Simulation summary

We ran ωB97M-V//ωB97X-D3(BJ) on the gas-phase dissociative electron attachment e⁻ + HiPr-amd → (CH3)2CHNC(CH3)NH + iPr⁻ (parent molecule: N,N'-diisopropylacetamidine) (remark: not checked against measurements) and found that its thermochemical onset at 0 K is 3.69 eV. When the gas-phase dissociative electron attachment e⁻ + MoCp(CO)2(NO) → MoCp(CO)2⁻ + NO is calculated with PBE0-D3(BJ)//ωB97X-D3(BJ) (remark: not checked against measurements), the thermochemical onset at 0 K is 1.87 eV. We ran r²SCAN-D4//ωB97X-D3(BJ) on the gas-phase dissociative electron attachment e⁻ + RuCp(SiH3)(CO)2 → RuCp(CO)2 + SiH3⁻ (remark: not checked against measurements) and found that its thermochemical onset at 0 K is 1.69 eV. When electron-attachment-induced NH2 loss from gas-phase TaO(NH2)3 giving TaO(NH2)2⁻ is calculated with r²SCAN-D4//ωB97X-D3(BJ) (remark: not checked against measurements), the thermochemical onset at 0 K is 3.71 eV. When the gas-phase ion-pair formation e⁻ + Co(CO)(NO) → Co(NO)⁻ + CO⁺ + e⁻ is calculated with CCSD(T)//ωB97X-D3(BJ) (remark: not checked against measurements; some of this molecule's thresholds have a large triples correction), the thermochemical onset at 0 K is 14.72 eV. We ran r²SCAN-D4//ωB97X-D3(BJ) on the gas-phase ion-pair formation e⁻ + MoCl2(CO)2 → MoCl(CO)2⁺ + Cl⁻ + e⁻ (remark: not checked against measurements; a ground state's spin is unsure) and found that its thermochemical onset at 0 K is 8.54 eV. When the gas-phase dissociative electron attachment e⁻ + In(OH) → In + OH⁻ is calculated with PBE0-D3(BJ)//ωB97X-D3(BJ) (remark: not checked against measurements), the thermochemical onset at 0 K is 2.30 eV. When the gas-phase ion-pair formation e⁻ + Zr(CH2tBu)Cl3 → ZrCl3⁻ + CH2tBu⁺ (rearranged) + e⁻ is calculated with B2GP-PLYP-D3(BJ)//ωB97X-D3(BJ) (remark: not checked against measurements; a ground state's spin is unsure; spin-contaminated), the thermochemical onset at 0 K is 8.11 eV. When the gas-phase ion-pair formation e⁻ + SiCl3(Me-amd) → SiCl2(Me-amd)⁺ + Cl⁻ + e⁻ (Me-amd: N,N'-dimethylacetamidinato) is calculated with ωB97M-V//ωB97X-D3(BJ) (remark: not checked against measurements), the thermochemical onset at 0 K is 5.86 eV. We ran PBE0-D3(BJ)//ωB97X-D3(BJ) on the gas-phase ion-pair formation e⁻ + Hf(CF3)(OMe)3 → Hf(CF3)(OMe)2⁺ (rearranged) + OCH3⁻ + e⁻ (remark: not checked against measurements) and found that its thermochemical onset at 0 K is 8.80 eV. When the gas-phase ion-pair formation e⁻ + disilazane → SiH3NH⁺ (rearranged) + SiH3⁻ + e⁻ is calculated with PBE0-D3(BJ)//ωB97X-D3(BJ) (remark: not checked against measurements), the thermochemical onset at 0 K is 9.01 eV. When dissociative electron ionisation of isolated Mo(CO)(PF3) (products: Mo(PF3), CO⁺, 2 e⁻) is calculated with CCSD(T)//ωB97X-D3(BJ) (remark: not checked against measurements; some of this molecule's thresholds have a large triples correction; a ground state's spin is unsure), the thermochemical onset at 0 K is 15.83 eV. We ran PBE0-D3(BJ)//ωB97X-D3(BJ) on the gas-phase dissociative electron attachment e⁻ + GeMe3(OiPr) → GeMe3⁻ + OiPr (remark: not checked against measurements) and found that its thermochemical onset at 0 K is 2.77 eV. When Ru(CO)3⁻ formation by electron attachment to gas-phase RuH(CO)3 with loss of a neutral hydrogen atom is calculated with PBE0-D3(BJ)//ωB97X-D3(BJ) (remark: not checked against measurements), the thermochemical onset at 0 K is 0.77 eV. We ran CCSD(T)//ωB97X-D3(BJ) on the gas-phase dissociative ionization e⁻ + MoO2MeCl → MoO2Cl + CH3⁺ + 2 e⁻ (remark: not checked against measurements; some of this molecule's thresholds have a large triples correction) and found that its thermochemical onset at 0 K is 12.78 eV. When the gas-phase electron-impact dissociative ionization e + Zn(OAc)2 → Zn(OAc)⁺ + OAc + 2e is calculated with ωB97M-V//ωB97X-D3(BJ) (remark: not checked against measurements), the thermochemical onset at 0 K is 12.46 eV. When the gas-phase dissociative ionization e⁻ + SnH3(iPr) → SnH2(iPr) + H⁺ + 2 e⁻ is calculated with PBE0-D3(BJ)//ωB97X-D3(BJ) (remark: not checked against measurements), the thermochemical onset at 0 K is 16.72 eV. We ran ωB97M-V//ωB97X-D3(BJ) on the gas-phase dissociative electron attachment e⁻ + Mo(OH)4 → Mo(OH)3⁻ + OH (remark: not checked against measurements) and found that its thermochemical onset at 0 K is 2.85 eV. When the gas-phase dissociative ionization e⁻ + SiFClBrI → SiFClI + Br⁺ + 2 e⁻ is calculated with ωB97M-V//ωB97X-D3(BJ) (remark: not checked against measurements), the thermochemical onset at 0 K is 15.61 eV. We ran r²SCAN-D4//ωB97X-D3(BJ) on the gas-phase dissociative ionization e⁻ + SeCl(OMe) → Se(OMe) + Cl⁺ + 2 e⁻ (remark: not checked against measurements) and found that its thermochemical onset at 0 K is 15.72 eV. We ran ωB97M-V//ωB97X-D3(BJ) on F atom elimination upon electron attachment to isolated CF2ICF2I yielding CF2ICFI⁻ as fragments held weakly together (parent molecule: tetrafluoro-1,2-diiodoethane) (remark: not checked against measurements) and found that its thermochemical onset at 0 K is 1.56 eV. We ran B2GP-PLYP-D3(BJ)//ωB97X-D3(BJ) on the gas-phase dissociative electron attachment e⁻ + Rh(MeCp)(CO)2 → Rh(CO)2 + MeCp⁻ (remark: not checked against measurements) and found that its thermochemical onset at 0 K is 2.43 eV. We ran PBE0-D3(BJ)//ωB97X-D3(BJ) on the gas-phase dissociative ionization e⁻ + BEt2 → BEt⁺ (rearranged) + C2H5 + 2 e⁻ (remark: not checked against measurements) and found that its thermochemical onset at 0 K is 11.46 eV. We ran ωB97M-V//ωB97X-D3(BJ) on the gas-phase dissociative ionization e⁻ + Mo(NtBu)2(OH) → Mo(NtBu)2⁺ + OH + 2 e⁻ (remark: not checked against measurements) and found that its thermochemical onset at 0 K is 11.08 eV. When electron-attachment-induced NCO loss from gas-phase Zn(NCO)2 giving Zn(NCO)⁻ is calculated with ωB97M-V//ωB97X-D3(BJ) (remark: not checked against measurements), the thermochemical onset at 0 K is 2.13 eV. We ran PBE0-D3(BJ)//ωB97X-D3(BJ) on the gas-phase dissociative ionization e⁻ + MgMe2 → MgMe + CH3⁺ + 2 e⁻ (remark: not checked against measurements) and found that its thermochemical onset at 0 K is 12.55 eV. We ran ωB97M-V//ωB97X-D3(BJ) on the gas-phase dissociative ionization e⁻ + SnCl3(NHMe) → SnCl3⁺ + NHMe + 2 e⁻ (remark: not checked against measurements) and found that its thermochemical onset at 0 K is 11.40 eV. We ran ωB97M-V//ωB97X-D3(BJ) on the gas-phase dissociative ionization e⁻ + HfCp2Cl → HfCpCl⁺ + Cp + 2 e⁻ (remark: not checked against measurements) and found that its thermochemical onset at 0 K is 11.08 eV. We ran B2GP-PLYP-D3(BJ)//ωB97X-D3(BJ) on the gas-phase dissociative electron attachment e⁻ + SiH2Ph → SiHPh⁻ + H (remark: not checked against measurements) and found that its thermochemical onset at 0 K is 1.73 eV. When the gas-phase ion-pair formation e⁻ + BMe2(OMe) → BMe2⁺ + OCH3⁻ + e⁻ is calculated with B2GP-PLYP-D3(BJ)//ωB97X-D3(BJ) (remark: not checked against measurements), the thermochemical onset at 0 K is 10.30 eV. When the gas-phase dissociative electron attachment e⁻ + PhNHMe → C6H6N⁻ (SMILES [NH]c1ccccc1) + CH3 (parent molecule: N-methylaniline) is calculated with ωB97M-V//ωB97X-D3(BJ) (remark: not checked against measurements), the thermochemical onset at 0 K is 1.55 eV. We ran ωB97M-V//ωB97X-D3(BJ) on the gas-phase ion-pair formation e⁻ + ZnMe(vinyl) → ZnMe⁺ + C2H3⁻ + e⁻ (remark: not checked against measurements) and found that its thermochemical onset at 0 K is 10.05 eV.